DFT results

* BaSrZrTiO6 (Pmm2, #25), -1.6% [001] uniaxial strain: PBEsol cell parameter a 4.079 angstrom, unit-cell parameter b 5.735 angstrom, unit-cell parameter c 5.628 angstrom, ρ 5.802 g/cm3, mean distance to the closest neighbouring atom 2.149 angstrom, minimum first-shell distance around O 1.949 angstrom
* A15 Mo3Ga: WC electronic density of states near the Fermi level (within about 0.2 eV) 0.472 states/eV per atom
* TiMo (Cmmm): PBE cell parameter a 3.176 angstrom, unit-cell parameter b 4.674 angstrom, unit-cell parameter c 4.300 angstrom, ρ 7.483 g/cm3, mean distance to the closest neighbouring atom 2.673 angstrom, shortest Mo–X distance (X any atom) 2.673 angstrom
* RbScCoF6 (Imma, #74): PBE+U E_f -3.4 eV atom⁻¹
* GeSe2 (Fdd2, #43), biaxially strained by +0.75% in the (001) plane: PBE average electron effective mass 0.30 m_e
* Ba2TiMoO6 (Fm-3m, #225): CHGNet 0.3.0 (machine-learned potential) K_0 138 GPa
* Al3N2Sb (P3m1, #156): r2SCAN electronic density of states near the Fermi level (within about 0.2 eV) 0.180 states/eV per atom
* PtSe2, 2D form, biaxially strained in plane by -2%: GFN1-xTB (tight binding) ΔE vs. the undeformed cell 6.993 meV/atom, average in-plane stress (tensile positive) -1.429 N/m
* MgLi2 (Fd-3m): PBE atomic volume 20 Å3/atom
* GdRu2BGe (Cmcm): PBE+U largest local magnetic moment (spin contribution) 6.910 μB
* Eu3Fe2Sn3 (Cmcm, #63): PBE+U atomic volume 27 Å3/atom
* CoNiPI (P3m1, #156): rev-vdW-DF2 cell parameter a 3.699 angstrom, unit-cell parameter c 6.542 angstrom, ρ 5.902 g/cm3, mean distance to the closest neighbouring atom 2.233 angstrom
* hexagonal close-packed Os, biaxially strained by +2.25% in the (0001) plane: LDA (remark: without LO-TO splitting) highest phonon wavenumber at q = 0 (without LO–TO splitting) 228 cm⁻¹
* ScAlO3 (R32, #155): PBE (remark: doubtful) directional harmonic mean hole mass ⟨1/m_h*⟩⁻¹ 1.739 m_e
* Pt4VNb3O13 (R3m, #160): PBE+U cell parameter a 7.694 angstrom, unit-cell parameter c 16.74 angstrom
* Hf2ZrSiO8 (R3m, #160): SevenNet-0 (machine-learned potential) E_f -3.0 eV atom⁻¹
* Mg4SSeTe2 (P-42m, #111), biaxially strained by +0.5% in the (001) plane: SCAN atomic volume 29 Å3/atom
* Y2ZrSiO7 (Cm): BLYP+U average electron effective mass 0.52 m_e
* Ga2B3N4P (R3m, #160): PBE+D3(BJ) atomic volume 9 Å3/atom
* TaCo3 (R-3m, #166), biaxially strained by -1.2% in the (0001) plane: PBEsol electronic density of states near the Fermi level (within about 0.4 eV) 1.059 states/eV per atom, ΔE vs. the undeformed cell 6.050 meV/atom, half-trace of the in-plane stress tensor (compression negative) -7.164 GPa
* Cd6HgTe7 (R3m, #160), +3% [0001] uniaxial strain: PBE cell parameter a 4.655 angstrom, unit-cell parameter c 82.79 angstrom, ρ 5.669 g/cm3, mean distance to the closest neighbouring atom 2.879 angstrom, minimum first-shell distance around Te 2.878 angstrom, maximum distance from Te to its first-shell neighbors 2.917 angstrom
* CaLaC12 (P4/mmm, #123): optB88-vdW electronic density of states near the Fermi level (within about 0.4 eV) 0.608 states/eV per atom
* TaNb3S8 (Cmmm): PBEsol electronic density of states near the Fermi level (within about 0.4 eV) 0.525 states/eV per atom
* Mo2SSe2Te (P3m1): LDA calculated minimum vertical band gap 0.895 eV